First-principles data

r2SCAN+rVV10 gives Ge2SnCl8 (C2/m) a calculated density of 3.101 g/cc, a nearest-neighbor distance averaged over all atoms of 2.405 Å, an a of 11.56 Å, a b-axis length of 8.645 Å, a cell length c of 6.186 Å and a lattice angle β of the conventional cell of 108.4 deg.
GGA-PBEsol gives the La-Gd-Pt-Mg compound La5GdPtMg2 (Amm2) a calculated density of 6.787 g/cc, a nearest-neighbor distance averaged over all atoms of 3.169 Å, an a of 3.688 Å, a b-axis length of 15.89 Å, a cell length c of 9.145 Å and a mean La–neighbor distance (2 nearest neighbors) of 3.129 Å.
HSE06 gives Mg2Cd4SeS4Te (Cm) a calculated density of 4.314 g/cc, a nearest-neighbor distance averaged over all atoms of 2.537 Å, an a of 21.92 Å, a b-axis length of 4.232 Å, a cell length c of 7.334 Å and a lattice angle β of the conventional cell of 109.5 deg.
r²SCAN predicts that Zr3Ru3Ge2Si (P-62m) has a calculated density of 8.520 g/cc, a nearest-neighbor distance averaged over all atoms of 2.594 Å, an a of 6.770 Å, a cell length c of 3.684 Å and a mean Zr–neighbor distance (11 nearest neighbors) of 2.904 Å.
r²SCAN gives MgCd3HgSeTe4 (P1) a calculated density of 5.701 g/cc, a nearest-neighbor distance averaged over all atoms of 2.726 Å, an a of 6.452 Å, a b-axis length of 7.896 Å, a cell length c of 7.899 Å and a mean Cd–neighbor distance (4 nearest neighbors) of 2.798 Å.
r²SCAN predicts that CdMg3Zn2Te6 (Cm) has a calculated density of 4.647 g/cc, a nearest-neighbor distance averaged over all atoms of 2.725 Å, an a of 23.46 Å, a b-axis length of 4.478 Å, a cell length c of 7.358 Å and a lattice angle β of the conventional cell of 90.03 deg.
HSE06 predicts that Rb4Mg2IClBr6 (C2/m) has a calculated density of 3.430 g/cc, a nearest-neighbor distance averaged over all atoms of 2.880 Å, an a of 7.674 Å, a b-axis length of 16.98 Å, a cell length c of 7.670 Å and a lattice angle β of the conventional cell of 90.44 deg.
HSE06 gives BaSrIn2Al2Te8 (P422) a calculated density of 4.947 g/cc, a nearest-neighbor distance averaged over all atoms of 2.796 Å, an a of 8.542 Å, a cell length c of 7.035 Å, a mean Ba–neighbor distance (8 nearest neighbors) of 3.601 Å and a mean Sr–neighbor distance (8 nearest neighbors) of 3.517 Å.
r²SCAN predicts that palladium cobalt nickel germanide (Pd4Co3NiGe4) (I-42m) has a calculated density of 9.758 g/cc, a nearest-neighbor distance averaged over all atoms of 2.391 Å, an a of 5.070 Å, a cell length c of 12.60 Å, a mean Ni–neighbor distance (8 nearest neighbors) of 2.439 Å and a mean Co–neighbor distance (8 nearest neighbors) of 2.447 Å.
r²SCAN gives Sr3PbBa2B2N6 (I4mm) a calculated density of 5.304 g/cc, a nearest-neighbor distance averaged over all atoms of 1.988 Å, an a of 5.647 Å, a cell length c of 16.70 Å, an average distance from Sr to the nearest atom of 2.464 Å and an average distance from Pb to the nearest atom of 2.200 Å.
GGA-PBEsol gives the La-Co-Ir-Rh compound La2CoIr5Rh4 (Immm) a calculated density of 14.06 g/cc, a nearest-neighbor distance averaged over all atoms of 2.625 Å, an a of 5.305 Å, a b-axis length of 8.551 Å, a cell length c of 8.902 Å and a mean Ir–neighbor distance (8 nearest neighbors) of 2.628 Å.
GGA-PBEsol predicts that Co4Ni3Pt2Cu (Cm) has a calculated density of 12.37 g/cc, a nearest-neighbor distance averaged over all atoms of 2.452 Å, an a of 15.48 Å, a b-axis length of 2.589 Å, a cell length c of 5.999 Å and a lattice angle β of the conventional cell of 104.8 deg.
r²SCAN gives K2MnI3Cl3 (Fmm2) a calculated density of 3.474 g/cc, a nearest-neighbor distance averaged over all atoms of 2.734 Å, an a of 10.35 Å, a b-axis length of 10.62 Å, a cell length c of 10.79 Å and an average distance from Cl to the nearest atom of 2.277 Å.
r²SCAN gives Ba4MgZn3Ge4 (Imm2) a calculated density of 5.150 g/cc, a nearest-neighbor distance averaged over all atoms of 2.888 Å, an a of 4.498 Å, a b-axis length of 19.46 Å, a cell length c of 7.812 Å and a mean Zn–neighbor distance (3 nearest neighbors) of 2.586 Å.
r²SCAN gives Sc16SeS (P-62m) a calculated density of 3.313 g/cc, a nearest-neighbor distance averaged over all atoms of 2.928 Å, an a of 8.274 Å, a cell length c of 7.019 Å, a mean Se–neighbor distance (6 nearest neighbors) of 2.778 Å and a mean S–neighbor distance (6 nearest neighbors) of 2.730 Å.
r²SCAN gives Mg2ZrSc5Ru4 (I4/mmm) a calculated density of 5.587 g/cc, a nearest-neighbor distance averaged over all atoms of 2.831 Å, an a of 4.590 Å, a cell length c of 21.69 Å, a mean Sc–neighbor distance (4 nearest neighbors) of 2.754 Å and a mean Zr–neighbor distance (4 nearest neighbors) of 2.821 Å.